{"compound": "Cd3HgS3Se", "space_group": "Cm", "system": "(010) surface, 10.4 Å slab", "method": "DFT (r2SCAN)", "computed lowest direct bandgap [eV]": 1.700}
{"compound": "Al2TeSe4", "space_group": "I4/m", "method": "hybrid DFT (HSE06)", "lattice parameter a [Å]": 7.691, "c [Å]": 6.368, "calculated density [g/cm³]": 4.386, "mean NN distance [Å]": 2.467, "shortest nearest-neighbor distance [Å]": 2.409}
{"compound": "CsBH4", "space_group": "F-43m", "system": "(001) surface, 14.4 Å film", "method": "HISS", "ionisation energy [eV]": 7.83}
{"compound": "AlIn8As9", "space_group": "Cm", "system": "dopant pair: middle", "method": "MS-B86bl", "remark": "doubtful: it includes the strain energy of another functional's geometry", "pair binding energy (negative = bound) [eV]": -0.066}
{"compound": "AuGeP2", "space_group": "I-42d", "system": "neutral Ge-on-P antisite defect, 32-site supercell", "method": "hybrid DFT (HSE06)", "electronic density of states near the Fermi level (within about 0.4 eV) [states/eV per atom]": 0.327}
{"compound": "Lu2BiO2", "space_group": "I4/mmm", "method": "MACE-MPA-0 (machine-learned potential)", "bulk elastic modulus [GPa]": 77}
{"compound": "Ba6Mg6As5PH6", "space_group": "P31m", "method": "hybrid DFT (HSE06)", "computed band gap E_g [eV]": 2.50}
{"compound": "Hf2Ru6C", "space_group": "Fm-3m", "system": "B-for-C substitution, 1 in every 4 substituted", "method": "DFT (PBEsol)", "electronic density of states near the Fermi level (within about 0.4 eV) [states/eV per atom]": 1.036}
{"compound": "NiAg2Cu2Al5", "space_group": "Cm", "method": "DFT (PBEsol)", "ΔH_f [eV/atom]": -0.23}
{"compound": "Au2Cu13", "space_group": "P-1", "system": "(010) surface, 10.8 Å slab", "method": "hybrid DFT (HSE06)", "computed band gap E_g [eV]": 0.00}
{"compound": "GeTe2 (germanium ditelluride)", "space_group": "I-42d", "system": "B-for-Ge substitution, 1 in every 16 substituted", "method": "DFT-LDA", "remark": "doubtful: it includes the strain energy of another functional's geometry", "substitutional energy [eV]": 0.68}
{"compound": "CuAlTe2 (copper aluminum ditelluride)", "space_group": "Pm", "method": "rVV10", "ΔH_f [eV/atom]": -0.25}